Computed values

formula & space group & system & functional & remark & result \\
\hline
hexagonal rhenium & P6$_3$/mmc & F at an interstitial site (F$_\text{i}$), under 1 bar each of HF and H2, if no compound forms & r²SCAN+rVV10 on rescaled r²SCAN geometries & not checked against measurements & log₁₀ solubility of F (F/host atomic ratio) at 100 °C -65.9; log₁₀ solubility of F (F/host atomic ratio) at 400 °C -38.7; log₁₀ solubility of F (F/host atomic ratio) at 800 °C -26.0 \\
Ta2C & P-3m1 & interstitial F, under 1 bar of F2, if no compound forms & RPBE on rescaled r²SCAN geometries & not checked against measurements & log₁₀ solubility of F (F/host atomic ratio) at 400 °C -3.1; log₁₀ solubility of F (F/host atomic ratio) at 800 °C -3.8 \\
tetragonal tantalum nitride Ta$_4$N$_5$ & I4/m & F at an interstitial site (F$_\text{i}$), under 1 bar each of HF and H2, if no compound forms & r²SCAN+rVV10 on rescaled r²SCAN geometries & not checked against measurements & log₁₀ solubility of F (F/host atomic ratio) at 100 °C -40.6; log₁₀ solubility of F (F/host atomic ratio) at 400 °C -24.7; log₁₀ solubility of F (F/host atomic ratio) at 800 °C -17.2 \\